Computed values

At the HSE06 level, a V_Cl center in CuHgSCl in #51 (site multiplicity 2, Wyckoff letter e, coordinates 0.25 0 0.06) shows a (+/-) charge transition level above the VBM of 1.16 eV and a (+/-) charge transition level below the CBM of 0.89 eV. At the r2SCAN+rVV10 level, a V_H^{0} center in LuHCl in #166 (H-rich growth conditions) shows an unrelaxed formation energy E_f of 0.82 eV. At the r2SCAN+rVV10 with HSE06 band edges level, N on Se's site in MgHgZn2Se4 in I-42m (in the growth that favours it most) (remark: further charges may be stable) shows an energy of formation for net charge +1 with the electron chemical potential at the VBM of 4.24 eV, an energy of formation for net charge 0 with the electron chemical potential at the VBM of 3.94 eV and an energy of formation for net charge -1 with the electron chemical potential at the VBM of 4.06 eV. At the r2SCAN+rVV10 level, InSiSe in R-3m shows a Si–Si nearest-neighbor distance of 2.39 Å, a NN In–Si separation of 2.59 Å and a NN In–Se separation of 2.62 Å. At the r2SCAN+rVV10 level, a V_O^{0} center in CaB2O(OH)6·2H2O in #2 (Wyckoff position 2i (0.36, 0.91, 0.35), O-rich limit) shows an unrelaxed formation energy E_f of 6.68 eV and a total magnetic moment change ΔM of 0.0 Bohr magnetons. When MgSe (Fm-3m) is measured, the formation enthalpy is -272 kJ/mol (NaCl type (B1), 298 K). According to r²SCAN, rock-salt MgSe in Fm-3m has a heat of formation of -1.5 eV atom⁻¹. At the r2SCAN+rVV10 level, Pb2CdO2I2 in #12 shows an exfoliation energy normalised by in-plane area of 22.0 meV/Å^2, an E_exfol/atom of 79 meV/atom, a single-layer ionisation potential of 5.89 eV and an electron affinity of the monolayer of 2.93 eV. According to r2SCAN with HSE06 band edges, Mg on La's site in LaY7O12 in C2/c has a number of unpaired electrons per defect of charge +1 of 0.00, a number of unpaired electrons per defect of charge 0 of 1 and a number of unpaired electrons per defect of charge -1 of 0.00. At the DD-RSH-CAM level, Cl vacancy in Cs5Nb2S4Cl9 in Immm (site 8l at 0 0.25 0.13) shows a (+/0) charge transition level above the VBM of 1.51 eV, a (+/0) charge transition level below the CBM of 2.65 eV, a (0/-) charge transition level above the VBM of 2.76 eV, a (0/-) charge transition level below the CBM of 1.39 eV, a (-/2-) charge transition level above the VBM of 4.03 eV and a (-/2-) charge transition level below the CBM of 0.13 eV. According to r2SCAN+U, BaNi2(PO4)2(0001) surface in #148 (top layer a half-occupied layer of Ba, then O, from the bulk band edges) has a VBM depth below vacuum of 5.0 eV. At the HSE06 level, a substitutionally disordered alloy of NiW0.625Mo0.375O4 in #13 shows a calculated band gap of 3.6 eV. According to r²SCAN, a dilute Te solute in delta-AuSn in P63/mmc (remark: it replaces Sn; with a chemical potential of -0.26 eV for the replaced atom) has an impurity solution energy relative to its pure element of 0.15 eV.